DFT results

With DFT-PBE, we obtain for Sc2InGaO6 in #8 ([010] axis strained uniaxially by -1.5%) a maximum first-shell In–neighbour separation r_max of 2.297 Å and an average transverse strain of -0.601 %.
With DFT-PBEsol, we obtain for CaSc2Si2 in #99 a heat of formation of -0.25 eV/atom.
With MACE-MPA-0 (machine-learned potential), we obtain for Li2CoTiO4 in #1 (ordered variant in P1) (remark: not the ground state) a volume of 9.3 Å³ per atom.
Calculations on palladium diarsenide (PdAs2) in #139 ((001) plane strained biaxially by +1.2%) with vdW-DF-cx (remark: without LO-TO splitting) yield a highest phonon wavenumber at q = 0 (without LO–TO splitting) of 170 1/cm.
Calculations on CoAlO3 in R-3 (at 6 GPa) with AM05 yield an effective mass of electrons of 1.69 m0.
Calculations on TiAuLi2 in P4/mmm (on the lattice of TiAuCu2) with DFT-PBE yield a net magnetic moment μ of 0.33 μB/atom.
Calculations on Ti3Nb2N5 in R-3m with PET-OMAD-S (machine-learned potential) yield a G_Hill of 149.1 GPa, a polycrystalline Young's modulus (Hill) of 380.6 GPa, a C11 of 469.2 GPa, a C12 of 157.3 GPa, a C13 of 218.2 GPa and a C33 of 424.7 GPa.
Calculations on SiGe in #194 with DFT-PBE yield an average Fermi velocity of 11.74 10⁵ m/s.
Calculations on Nb4Zn3Al6Si3 in #25 (at the lattice parameters of Nb4Zn3Ga6Si3) with DFT (LDA) yield a computed band-gap energy of 0.00 eV.
Calculations on zinc silicon nitride (ZnSiN2) in #156 with DFT (LDA) yield a computed minimum direct band gap of 0.935 eV.
Calculations on As2Te2S in #160 with MACE-MPA-0+D3(BJ) (machine-learned potential) yield a volume of 24.4 Å³ per atom.
Calculations on a sheet of Ge2PBr (+1% biaxial strain in its plane) with optB88-vdW yield an ionization potential (IP) of 5.75 eV.